DFT results

formula & symmetry & system & theory & remark & computed band gap E$_{g}$ [eV] & lab value \\
\hline
YScInAl & No. 216 & - & HSE06 & - & 0.00 & - \\
Sr$_{6}$MgAg(100) slab & No. 139 & 14.3 Å film & r2SCAN & - & 0.00 & - \\
aluminum sulfide & No. 8 & - & HSE06 & - & 3.08 & Al2S3 (P61): band gap = 4.1 eV \\
Sn$_{2}$Si$_{5}$C(010) slab & No. 8 & 7.7 Å film & HSE06 & doubtful & 0.26 & - \\
Y$_{2}$ZnGa$_{3}$(11$\bar{2}$0) slab & No. 156 & 6.5 Å film & HSE06 & - & 0.00 & - \\
MgAg2Zn6 & C2/m & - & HSE06 & - & 0.00 & - \\
ScTiNi$_{5}$Pd & No. 123 & - & PBEsol & - & 0.00 & - \\
ordered Hf$_{0.5}$Ti$_{0.5}$Se$_{1.75}$Te$_{0.25}$ & No. 6 & - & SCAN+rVV10 & - & 0.00 & - \\
BaPtZn(11$\bar{2}$0) slab & No. 194 & 4.4 Å film & HSE06 & - & 0.00 & - \\
LaY$_{4}$Au$_{5}$ & No. 123 & - & HISS & - & 0.00 & - \\
RhPd$_{8}$ & No. 139 & - & HSEsol & - & 0.00 & - \\
CsInBr$_{3}$(010) slab & No. 2 & 7.5 Å film & HISS & - & 4.19 & - \\